Computed values

bilayer of α-In2Se3-type Ga2S3 (fourfold side down) in AbBcA CbBaC stacking, bottom-up stacking notation, uppercase anions | LDA (remark: not checked against measurements) | energy relative to AbBcA BaAcB stacking 3.16 meV per unit cell | interlayer gap Δz between the interfacial atomic planes 2.996 Å | change in electrostatic potential from the bottom vacuum to the top vacuum -2972.2 mV | rigid-layer shear mode frequency 16.2 1/cm | layer-breathing mode (LBM) frequency for rigid layers 28.0 1/cm